Calculations on barium calcium tungsten oxide (Ba2CaWO6) [Fm-3m, no. 225] with HSE yield an E_form of -2.85 eV per atom.

With rVV10, we obtain for a neutral Pt vacancy (site 5 of 5) in Pt5S5Se4Te [P3m1] (45-atom cell, from the pure elements) an energy of formation of 2.79 eV.

With GGA-PBEsol, we obtain for a Eu atom occupying a Ba lattice site (Eu_Ba) in ordered BaZnSi0.5Sn0.5 [P-6m2, no. 187] (1 in every 8 substituted) a unit-cell parameter a of 4.462 Å, a c-axis length of 9.624 Å, an average distance from the impurity site to the 12 nearest atoms of 3.466 Å and a ΔV_atom/V_atom of -2.128 %.

With r2SCAN+SOC, we obtain for SnAuGd [P63mc, no. 186] a computed energy gap of 0.00 eV.